{"formula": "rhombohedral NaYO2 (sodium yttrium oxide)", "sg": "R-3m, no. 166", "xc": "HSE", "remark": "doubtful", "direction-averaged hole mass mh (harmonic mean) [mₑ]": 2.574}
{"formula": "monoclinic Al3Ga3Sb2PAs3", "sg": "Cm, no. 8", "case": "uniaxial [100] strain of +3%, laterally clamped", "xc": "r²SCAN", "direction-averaged hole mass mh (harmonic mean) [mₑ]": 0.186, "elastic strain energy [meV atom⁻¹]": 8.625, "uniaxial stress σ (positive in tension) [GPa]": 3.777}
{"formula": "monoclinic C7H4F2Se", "sg": "P2_1/m, no. 11", "case": "0.5 GPa", "xc": "rVV10", "direction-averaged hole mass mh (harmonic mean) [mₑ]": 5.366}
{"formula": "cubic SrBaKO6At", "sg": "F-43m, no. 216", "xc": "HSE", "remark": "doubtful", "direction-averaged hole mass mh (harmonic mean) [mₑ]": 2.090}
{"formula": "monoclinic C3H3BrN2S3", "sg": "P2_1/m, no. 11", "xc": "r2SCAN+rVV10", "direction-averaged hole mass mh (harmonic mean) [mₑ]": 2.373}
{"formula": "langasite-type SnGa5La3O14", "case": "-1% isotropic strain within the (0001) plane", "xc": "GGA-PBEsol", "remark": "doubtful", "direction-averaged hole mass mh (harmonic mean) [mₑ]": 3.216}
{"formula": "Mg3TeSe2", "sg": "Immm", "xc": "GGA-PBEsol", "direction-averaged hole mass mh (harmonic mean) [mₑ]": 0.453, "modulus of rigidity (Hill average) [GPa]": 39.15, "modulus of elasticity (Hill average) [GPa]": 96.19, "50th-percentile optical transition energy [eV]": 4.927, "Hill-averaged Poisson ratio": 0.229}
{"formula": "cubic LiNbRuSi (lithium niobium ruthenium silicide)", "sg": "F-43m, no. 216", "xc": "GGA-PBEsol", "remark": "doubtful: the gap is so narrow that the bands may be inverted", "direction-averaged hole mass mh (harmonic mean) [mₑ]": 0.598}
{"formula": "NaLaIn2I6", "sg": "R3", "case": "-4.5% uniaxial strain along [0001]", "xc": "r²SCAN", "direction-averaged hole mass mh (harmonic mean) [mₑ]": 1.734, "elastic strain energy [meV atom⁻¹]": 2.429, "uniaxial stress σ (positive in tension) [GPa]": -0.361}
{"formula": "orthorhombic ScPO4", "sg": "Cmcm, no. 63", "xc": "r²SCAN", "remark": "doubtful", "direction-averaged hole mass mh (harmonic mean) [mₑ]": 1.872}
{"formula": "rhombohedral GaCuSi2O6", "sg": "R3, no. 146", "xc": "GGA-PBEsol", "remark": "doubtful: the gap is so narrow that the bands may be inverted", "direction-averaged hole mass mh (harmonic mean) [mₑ]": 4.057}
{"formula": "rhombohedral Cd5S4Se", "sg": "R3m, no. 160", "case": "+0.5% isotropic strain within the (0001) plane", "xc": "r²SCAN", "direction-averaged hole mass mh (harmonic mean) [mₑ]": 0.396, "elastic strain energy [meV atom⁻¹]": 0.261, "average in-plane stress (σxx + σyy)/2 (tensile > 0) [GPa]": 0.476}